Calculated properties

formula, theory, remark, result
amorphous Ge–Se (21 at.% Ge and 79 at.% Se), r2SCAN+D3, a learned potential made the glass, formation energy per atom -0.098 eV per atom
"amorphous Ge–Sb–Se–S (24 at.% Ge, 19 at.% Sb, 44 at.% Se and 13 at.% S)", r2SCAN+rVV10, a learned potential made the glass, gravimetric density 4.572 g/cc; elastic modulus 21.743 GPa; mean coordination 2.720; average distance between bonded atoms 2.482 Å; formation energy per atom -0.179 eV per atom